Computed values

1. Cu_Co substitutional defect at the coincidence-site interface of B20-type CoSi(001) and Ti-terminated TiN(111), substitutional at the Co site under greatest compression, 1.15 nm² per solute, 6:15 supercell matching, rotation 0°, in-plane strain in TiN of 1.5% and -2.4%: r²SCAN (remark: not checked against measurements; an idealized interface, with no sites tried inside the TiN; the host has moments that may be an artifact; the interface was relaxed in a higher electronic state) segregation energy relative to a substitutional site in bulk CoSi (negative = favorable segregation) 0.11 eV
2. C replacing Si at the commensurate interface of B20 CoSi(001) with O-terminated α-quartz SiO2(0001), substituting for Si 1.5 Å from the interface plane, one solute atom per 1.54 nm², matched at 8:7 surface cells, rotated by 0°, SiO2 strained by 2.9% and 1.8%: r²SCAN (remark: not checked against measurements; an idealized interface, with no sites tried inside the SiO2; the partner has distorted; the host has moments that may be an artifact; the interface was relaxed in a higher electronic state) segregation energy relative to a substitutional site in bulk CoSi (negative = favorable segregation) -1.80 eV
3. Sb substituting for Si at the coincidence interface of B20 CoSi(001) with Ta-terminated WC-type TaN(0001), interfacial solute density of one atom per 1.54 nm², 8:21 surface cells in coincidence at 0°, TaN side strained by -0.5% and -1.5%: GGA-PBEsol (remark: not checked against measurements; an idealized interface, with no sites tried inside the TaN; the interface was relaxed in a higher electronic state) solute segregation energy to the energetically preferred site from a substitutional site in bulk CoSi (negative if bound) -1.18 eV
4. Co substituting for Si at the coincidence interface of B20 CoSi(001) with Ru(0001), 0.96 nm² per antisite atom, 5:15 coincidence of surface unit cells, 11.6° in-plane rotation, strain in Ru of 2.5% and -1.4%: GGA-PBEsol (remark: not checked against measurements; an idealized interface, with no sites tried inside the Ru; the interface was relaxed in a higher electronic state) solute segregation energy to the energetically preferred site from a substitutional site in bulk CoSi (negative if bound) -0.52 eV